First-principles data

Compound & Space group & Case & Method & Remark & Result \\
\hline
AsGa$_3$InSb$_3$ & #8 & - & TASK & - & near-Fermi-level density of states (DOS, window half-width ≈ 0.2 eV) 0.348 states/eV per atom \\
BaCdSb$_2$Sr & #8 & - & PBEsol+D3(BJ) & - & theoretical band gap 0.4 eV \\
Mo$_3$S$_2$Te$_4$ & #156 & - & vdW-DF3-opt2 & - & formation energy -0.3 eV per atom \\
N$_4$RuTiW$_2$ & #164 & - & DFT-r2SCAN & - & formation energy -0.5 eV per atom \\
AcBLi$_2$S$_3$Se & #8 & - & DFT-PBEsol & - & bulk modulus 64 GPa \\
AsGa$_4$NPSb & #82 & - & mBJ & doubtful & CBM effective mass 0.12 m₀ \\
tetragonal SiS2 & I-42d & +0.8% biaxial strain in the (001) plane & DFT (LDA) & - & theoretical minimum direct energy gap 2.518 eV \\
Ba$_4$Hf$_3$O$_{12}$Pb & #123 & - & DFT-PBEsol & doubtful: two programs disagree under PBEsol & m$_h$* (harmonic average over directions) 0.630 m₀ \\